Simulation summary

Task: estimate the transition-state theory on ωB97M-V//r²SCAN+rVV10 result for the reaction O-H* + HfCl4 → O-HfCl3* + HCl at a full inhibitor layer of (dimethylamino)trimethylsilane (bound by SiMe3(NMe2) + H* → SiC3H9* + C2H7N; 3.1 per nm²) on hydroxylated monoclinic HfO2(-111) surface with 2.3 terminal and 2.3 bridging OH groups per nm² (lateral cell area 1.31 nm², under 10 Pa of gas) (remark: not checked against measurements; a higher saddle may lie on the way; an unconfirmed saddle; other bonds change too; with estimated vibrations).
Answer: log10(r_net / s⁻¹) per site at 150 °C, competing reactions neglected -30.8, log10(r_net / s⁻¹) per site at 250 °C, competing reactions neglected -25.2 and log10(r_net / s⁻¹) per site at 350 °C, competing reactions neglected -21.4